DFT results

* monoclinic Sc6Ni2RuIr3 (C2/m): DFT-r2SCAN volume 16 Å³ per atom